MgHfN2 (Pnma) by GGA-PBEsol (remark: without LO-TO splitting) -> maximum zone-center phonon frequency (no LO-TO splitting) 738 cm^-1
trigonal Ca$_{2}$CdSe$_{6}$Zn$_{3}$ (P3m1) by PET-OMat-S (machine-learned potential) (remark: without LO-TO splitting) -> maximum zone-center phonon frequency (no LO-TO splitting) 268 cm^-1
trigonal Hg$_{2}$Mg$_{2}$SSe$_{3}$ (P3m1), (10-10)-plane biaxial strain: -2% by HSE06 (remark: without LO-TO splitting) -> maximum zone-center phonon frequency (no LO-TO splitting) 355 cm^-1
Sc2NiAl (P4/mmm) by HSE06 (remark: without LO-TO splitting) -> maximum zone-center phonon frequency (no LO-TO splitting) 283 cm^-1
monoclinic AsNbP (C2/m), under +2.4% shear between [001] and [010] by N12 (remark: without LO-TO splitting) -> maximum zone-center phonon frequency (no LO-TO splitting) 399 cm^-1
tetragonal Cd$_{2}$PbPtSr (I4mm), with the lattice vectors of SrMg$_{2}$PtPb by HSE06 (remark: without LO-TO splitting) -> maximum zone-center phonon frequency (no LO-TO splitting) 151 cm^-1
rhombohedral As$_{2}$HgK$_{2}$Na$_{2}$ (R-3m) by GGA-PBEsol (remark: without LO-TO splitting) -> maximum zone-center phonon frequency (no LO-TO splitting) 238 cm^-1
tetragonal InPt$_{3}$ (I4/mmm) by GGA-PBEsol (remark: without LO-TO splitting) -> maximum zone-center phonon frequency (no LO-TO splitting) 186 cm^-1